At the DFT (PBEsol) level, HfTiSi2 (Pmc21) (uniaxial strain ∥ [010]: -1%) shows a volume of 16 Å³/atom.
According to GFN1-xTB (tight binding), Ga7AlP3As5 (Cm) has a bulk modulus B_0 of 61 GPa.
According to SevenNet-0 (machine-learned potential), Zn3SeTe2 (P3m1) (+2% biaxial strain parallel to (0001)) has a strain energy per atom of 5.459 meV per atom and a mean in-plane stress σ_∥ (positive = tensile) of 1.540 GPa.
At the PET-OMat-S (machine-learned potential) level, Al7GaN4P4 (Pm) (at p = 6 GPa) shows a volume of 15 Å³/atom.
At the DFT (PBE) level, TaSi5C6 (P3m1) (+1% biaxial strain parallel to (0001)) shows a calculated E_g of 0.0 eV.
At the PBE+rVV10L level, AgCuAu2Sn2 (Immm) shows a near-Fermi-level density of states (DOS, window half-width ≈ 0.2 eV) of 0.352 states/eV per atom.
According to DFT (r2SCAN), a two-dimensional (2D) nanosheet of V2Se3Te (in-plane strain: -1.2%, biaxial) (remark: doubtful) has a valence band maximum below the vacuum level of 5.0 eV.
According to vdW-DF-cx, HfTaTi2O8 (Pmmm) has a net magnetic moment μ of 0.0 Bohr magnetons per atom.